At the r2SCAN meta-GGA level, the (0001) surface of Fe5Ge (P-3m1) shows a work function of 4.59 eV.
According to r2SCAN meta-GGA, the (001) face of orthorhombic MoZn5 (Immm) has a work function of 4.44 eV.